| compound | symmetry | system | theory | calculated electronic band gap [eV] |
|---|---|---|---|---|
| AlCuNi(110) surface | Imm2 | 10.5 Å film | DFT (LDA) | 0.00 |